PBE+D3(BJ) run on Al3PAs2 (#156) (remark: without LO-TO splitting) finished: highest Γ-point phonon frequency = 435 cm⁻¹